CuAlF$_6$ (space group P$\bar{3}$), -0.8% biaxial strain in the (0001) plane | r²SCAN (remark: doubtful) | maximum spin magnetic moment on a single atom 1.125 Bohr magnetons
Zr$_4$SnC$_2$Sb (space group P$\bar{6}$m2), at 6 GPa | HSE06 | calculated energy gap 0.00 eV
C14H14N4O6 (space group P-1) | rVV10 | lowest optical-branch frequency at the BZ center (negative for an imaginary mode) 44.79 cm-1
Y2AuCd (space group Fm-3m) | PET-MAD-S 1.6 (machine-learned potential) | formation energy -0.62 eV atom⁻¹